First-principles data

Formula  System  Theory  Remark  Combined infrared band strength of their stretches prior to the step, for polarisation normal to the surface [km/mol]
hydroxylated monoclinic HfO2(-111), with 2.3 terminal OH and 2.3 bridging OH per nm²  those unreacted O-H bonds that were held in place (4 per cell) around the step O-MoF5* + H2O → O-MoF4(OH)* + HF (earlier: MoF6 binds at O-H and loses F as HF), 1.3 nm² cell  finite-field PBEsol  not checked against measurements; other bonds also changed, which the equation doesn't show; each bond is taken as a local mode  56
4H-SiC(0001):OH (1 OH per top Si)  those unreacted O-H bonds that were held in place (1 per cell) around the step O-H* + HfCl4 → O-HfCl3* + HCl, cell covering 1.0 square nanometres  finite-field PBEsol  not checked against measurements; an idealized termination; each bond is taken as a local mode  7